Computed values

single Nb adatom on bare W-terminated WC(0001); r²SCAN+rVV10; nearest W neighbor distance at the minimum-energy binding site: 2.61 Å; h_ad at the global-minimum site (zero at the clean surface's outermost atom): 1.99 Å; Bader charge at the preferred adsorption site: 0.43 e; unsigned Hirshfeld spin moment of the adatom in its ground-state adsorption site: 0.00 μB
Nb adatom on W(211); GGA-PBEsol; d_min(adatom–W) at the saddle point of the lowest-energy hopping path: 2.46 Å; Δz from the clean surface's topmost atom, at the saddle point of the hop with the lowest activation energy: 1.18 Å; Bader charge at the saddle point of the lowest-barrier hop: 0.36 e; absolute Hirshfeld spin moment of the adatom at the saddle point of the easiest hop: 0.00 μB